BaO6Sr5 (space group C2/m); SG4; average high-frequency dielectric constant: 3.985; directionally averaged long-wavelength refractive index: 1.996